Calculated properties

Within PBEsol on HSE06 geometries, substitutional Ni on the Ge site in rutile germania (space group P4_2/mnm) (charge -1, spin 1/2, about D2h symmetry, nucleus: Ge with 6 O at 1.85 to 1.92 Å, 2.84 Å from the atom with the most spin, mean of 2 alike) is found to have a ⁷³Ge quadrupolar coupling constant of -18.9 MHz and a spin-up minus spin-down electron count in the atom's Voronoi cell of 0.000 electrons.